formula, space group, case, method, remark, substitution energy [eV]
Si2GeSn, "P-4m2, tetragonal", "Bi_Ge defect, on 1 of 8 sublattice sites", DFT (PBEsol), -, 1.21
AgLi, "R-3m, rhombohedral", "In_Li defect, on 1 of 16 sublattice sites", PET-OMat-S (machine-learned potential), -, -0.13
MoWGe2Si2, "P4mm, tetragonal", "substitutional vanadium impurity at the tungsten site, on 1 of 4 sublattice sites", AM05, doubtful: it includes the strain energy of another functional's geometry, -0.56
cubic TiSrO3, "Pm-3m, cubic", "Y_Sr defect, on 1 of 8 sublattice sites", rSCAN, doubtful: it includes the strain energy of another functional's geometry, -0.16